First-principles data

| Compound | Symmetry | Method | Calculated max. energy gap near E_F [eV] | Calculated highest occupied to lowest unoccupied eigenvalue gap [eV] |
|---|---|---|---|---|
| Zn3Ga2Si3N8 | Cmm2 | B3PW91 | 2.042 | 2.042 |